First-principles data

At the r2SCAN+rVV10 with HSE06 band edges level, carbon incorporated on the bismuth sublattice (CBi) in Bi₂Mg₂Ba (P-3m1) (in the growth that favours it most) shows a defect formation energy ΔH_D,q (q = 0, E_F = E_V) of 3.07 eV and a defect formation energy ΔH_D,q (q = -1, E_F = E_V) of 3.09 eV. According to r2SCAN+rVV10 with HSE06 band edges, nickel incorporated on the cadmium sublattice (NiCd) in BeCd₃Te₄ (I-42m) (site 2a at 0 0 0, in the growth that favours it most) has a defect formation energy ΔH_D,q (q = +2, E_F = E_V) of 1.74 eV, a defect formation energy ΔH_D,q (q = +1, E_F = E_V) of 1.06 eV, a defect formation energy ΔH_D,q (q = 0, E_F = E_V) of 0.90 eV, a defect formation energy ΔH_D,q (q = -1, E_F = E_V) of 2.07 eV and a defect formation energy ΔH_D,q (q = -2, E_F = E_V) of 4.49 eV. At the r2SCAN+rVV10 with HSE06 band edges level, Tm on Ga's site in GaAlSb2 (R3m) (in the growth that favours it most) shows a defect formation energy ΔH_D,q (q = 0, E_F = E_V) of 2.20 eV and a defect formation energy ΔH_D,q (q = -1, E_F = E_V) of 3.91 eV. According to r2SCAN+rVV10 with HSE06 band edges, an indium self-interstitial (Inᵢ) in InSbS₃ (Pnma) (in the growth that favours it most) (remark: further charges may be stable) has a defect formation energy ΔH_D,q (q = +3, E_F = E_V) of -2.26 eV, a defect formation energy ΔH_D,q (q = +2, E_F = E_V) of -0.76 eV and a defect formation energy ΔH_D,q (q = +1, E_F = E_V) of 0.51 eV.